Calculated properties

Within r²SCAN+rVV10, a ferroelectric Pca2_1 ZrO₂(001) film sandwiched between Ti-terminated TiN(111) electrodes under short-circuit conditions (8 cation planes thick, rock-salt TiN strained to fit the film, abrupt single-domain model, polarization counted from cubic fluorite, with 1/2 O added for each outermost cation at its top interface, polarized away from the top interface) (remark: not checked against measurements; a band edge is near the Fermi level in r2SCAN+rVV10, so carriers may spill into the film) is found to have an out-of-plane polarization at the film center normalized to the bulk value of 93 %.

Within r²SCAN+rVV10, a shorted capacitor of polar (Pca21) Hf0.5Zr0.5O2 (111) between Ir(111) electrodes (6 cation planes thick, ordered alloy, fcc Ir strained to fit the film, abrupt single-domain model, polarization counted from cubic fluorite, with 1/2 O removed for each outermost cation at its top interface, polarized away from the top interface) (remark: not checked against measurements) is found to have an out-of-plane polarization at the film center normalized to the bulk value of 108 %.

Within r²SCAN+rVV10, an MFM capacitor at 0 V (ferroelectric: Pca21 Hf₀.₅Zr₀.₅O₂ (001), both electrodes: Si-terminated CoSi₂ (001)) (8 cation planes thick, ordered alloy, fluorite-type CoSi2 strained to fit the film, abrupt single-domain model, polarization counted from cubic fluorite, with 1/2 H added for each outermost cation at its top interface, polarized away from the top interface) (remark: not checked against measurements; the electrode is strained by up to 5.1%) is found to have an out-of-plane polarization at the film center normalized to the bulk value of 102 %.

Within r²SCAN+rVV10, a shorted ferroelectric capacitor with P4mm PbZr₀.₅Ti₀.₅O₃(001) meeting the terminal Ir plane of IrAl(001) at both interfaces (16 cation planes thick, ending in (Zr,Ti)O2 below and PbO above, ordered alloy, CsCl-type IrAl strained to fit the film, abrupt single-domain model, polarized away from the top interface) (remark: not checked against measurements; the electrode is strained by up to 5.7%; carriers spilled into the film in r2SCAN+rVV10, so barriers and fields reflect a pinned band edge, not the interface) is found to have an out-of-plane polarization at the film center normalized to the bulk value of 85 %.